Computed values

Compound  Symmetry  System  Functional  Remark  Result
Pb<sub>7</sub>SnS<sub>6</sub>Se<sub>2</sub>  P2/m, No. 10  -  HSE06  -  shortest Pb nearest-neighbour distance 2.957 Å; longest Pb–X distance (X = first-shell neighbor) 3.043 Å
Ag2HgPbS2Te2  C2  -  r²SCAN  -  shortest Pb nearest-neighbour distance 2.587 Å; longest Pb–X distance (X = first-shell neighbor) 2.897 Å
Ba<sub>4</sub>PbSeI<sub>2</sub>  P2/m, No. 10  -  r²SCAN  -  shortest Pb nearest-neighbour distance 3.355 Å; longest Pb–X distance (X = first-shell neighbor) 3.403 Å
Pb<sub>5</sub>HgSe<sub>6</sub>  C2/m, No. 12  -  HSE06  -  shortest Pb nearest-neighbour distance 2.982 Å; longest Pb–X distance (X = first-shell neighbor) 3.217 Å
Cs<sub>2</sub>PbZn<sub>2</sub>S<sub>4</sub>  C2/m, No. 12  -  r²SCAN  -  shortest Pb nearest-neighbour distance 2.951 Å; longest Pb–X distance (X = first-shell neighbor) 3.084 Å
Sn<sub>2</sub>Pb<sub>7</sub>Si  Cm, No. 8  -  r²SCAN  -  shortest Pb nearest-neighbour distance 2.691 Å; longest Pb–X distance (X = first-shell neighbor) 3.021 Å
PbGe2Si5  Pmm2  +2.4% uniaxial strain along [001], other dimensions held  r²SCAN  doubtful: the k-mesh, or the interpolation on it, may be too coarse  shortest Pb nearest-neighbour distance 2.629 Å